Computed values

clean Pt(111), Xe atom (bonded to Pt of the surface) of reacted XeF2 (split into Xe (on Pt) and 2 × F (on Pt)), 0.94 nm⁻² coverage by r2SCAN on r2SCAN+rVV10 geometries (remark: other products may be lower) => net Bader charge of the xenon atom in the ground state 0.15 e, final-state partial charge on Xe from Bader analysis, including the charge of the core hole 0.86 e, core-hole-induced increase in the adsorbate's Bader electron count (overestimates CT) 0.39